compound & symmetry & functional & result \\
\hline
F$_{6}$H$_{6}$Na$_{2}$O & P2$_{1}$/c & HSE06+D3 & net spin moment 0.00 Bohr magnetons per atom \\
CaIrO3 & Cmcm & DFT (r2SCAN) & spin polarisation of the current along its most favourable direction 0.0 %; largest altermagnetic splitting between spin-up and spin-down bands 0.00 eV; average AM spin splitting 0.000 eV; altermagnetic (AM) stabilisation energy ΔE = min(E$_{non}$-AM) − min(E$_{AM}$) -28.2 meV per magnetic atom \\
OsPZr & Pnma & DFT (r2SCAN) & lowest Drude plasma frequency in any crystal direction 2.61 eV; highest Drude plasma frequency along any direction 3.52 eV; root-mean-square Fermi speed ⟨v_F²⟩^(1/2) 3.06 10⁵ m/s; resistivity–mean free path product 18.7 10⁻¹⁶ Ω m²; product of bulk resistivity and mean free path along the most favourable axis 14.8 10⁻¹⁶ Ω m²; ρλ along the worst axis 23.4 10⁻¹⁶ Ω m² \\
Al$_{3}$Cr$_{2}$O$_{12}$Y$_{3}$ & Ia$\bar{3}$d & r2SCAN+U & compression modulus 183 GPa \\